Calculated properties

Sc2SnTe4 in Pnma by HSE06 → atomic volume 30 Å3/atom